Computed values

[MACE-MPA-0 (machine-learned potential)] rhombohedral Ni₃Tl₂SeS [R3m]: ΔE_f = -0.25 eV atom⁻¹
[LDA] orthorhombic Ir₂Pb [Pnma]: ΔE_f = 0.50 eV atom⁻¹
[BEEF-vdW] In4Sb3PS4 [Cm] (remark: doubtful: it includes the strain energy of another functional's geometry): ΔE_f = -0.31 eV atom⁻¹
[GGA-PBEsol] InLaPd2 [R-3m]: ΔE_f = -0.76 eV atom⁻¹
[rev-vdW-DF2] monoclinic ordered Hf₀.₂₅Ti₀.₂₅Zr₀.₅Te₂ [C2]: ΔE_f = -0.82 eV atom⁻¹
[GAM] rhombohedral Y₈AlSb₃Te₄ [R3̄m] (remark: doubtful: it includes the strain energy of another functional's geometry): ΔE_f = -0.61 eV atom⁻¹
[PET-OMat-S (machine-learned potential)] tetragonal ordered Ta₀.₅Nb₀.₅Cr₂Mo [P4̄m2]: ΔE_f = 0.08 eV atom⁻¹
[SevenNet-0 (machine-learned potential)] tetragonal Ba₃Al₂O₆ [I4/mmm]: ΔE_f = -2.79 eV atom⁻¹ [experiment: Ba3Al2O6 (Pa-3): formation enthalpy -3522.5 kJ/mol (298 K)]
[r²SCAN] V2W4C3N3 [P3m1]: ΔE_f = -0.46 eV atom⁻¹
[PET-OMat-S (machine-learned potential)] orthorhombic PtPdNi₅ [Imm2]: ΔE_f = 0.01 eV atom⁻¹
[rev-vdW-DF2] trigonal LuHBrI [P3m1]: ΔE_f = -1.50 eV atom⁻¹
[r2SCAN-L] monoclinic FeNi₈Au₂ [C2/m] (remark: doubtful: it includes the strain energy of another functional's geometry): ΔE_f = 0.06 eV atom⁻¹
[MACE-MPA-0 (machine-learned potential)] tetragonal CaO₂ [I4₁/amd]: ΔE_f = -1.54 eV atom⁻¹ [experiment: CaO2 (I4/mmm): formation enthalpy -157.5 kcal/mol]
[optB88-vdW] TaNbZr2Ti4As4 [Amm2] (remark: doubtful: it includes the strain energy of another functional's geometry): ΔE_f = -0.75 eV atom⁻¹
[HSE] cubic TiRhAuSn [F4̄3m]: ΔE_f = -0.48 eV atom⁻¹
[GGA-PBEsol] NbVRu3Ge2 [R3m]: ΔE_f = -0.41 eV atom⁻¹